Formula	System	Theory	Remark	Adsorption energy of the pre-reaction complex (negative if exothermic) [eV]	Reaction energy from separated reactants to product [eV]	Relative energy of the product at the best site found (separated reactants as zero) [eV]
Si(110), with one H on each top Si atom	etch step (*Si)(*SiH)2SiBr + HF(g) → (*Si)(*SiH)SiBrF + *SiH2 (HF breaking the Si-Si chain bond), 1.25 nm² cell	r²SCAN+rVV10	not checked against measurements	-0.24	0.32	0.25